Computed values

According to r2SCAN+rVV10, an unsupported (101) nanosheet comprising 8 cationic layers of t-Hf0.5Zr0.5O2 (P42/nmc) (Miller indices referred to a 3.6 × 3.6 × 5.2 Å cell, alternating Hf and Zr planes, clean surface) (remark: not checked against measurements) has a ⟨d_M–O⟩ for surface μ_3-O of 2.23 Å, an average q_Bader of surface O bound to 3 cations of -1.34 e, a ⟨d_M–O⟩ for surface μ_4-O of 2.20 Å and an average q_Bader of surface O bound to 4 cations of -1.33 e. At the r2SCAN+rVV10 level, the reaction MoO2Cl2 → MoO2Cl* + Cl* (dissociative adsorption) on clean amorphous InGaZnO4 surface (1.16 nm² surface cell) (remark: one patch of a glass that a learned potential made) shows a change in the cell's outward dipole (with the products adsorbed, from the surface before the step) of -0.51 e Å.